DFT results

compound  system  method  shortest bond from adsorbate O to surface Mg [Å]  largest change in C-H bond length on adsorption [Å]  largest change in Co-C bond length on adsorption [Å]  largest change in Co-Co bond length on adsorption [Å]
dicobalt hexacarbonyl tert-butylacetylene adsorbed on bare MgO(100)  coverage 0.71 per nm², intact  r2SCAN+rVV10  2.48  0.023  -0.017  0.011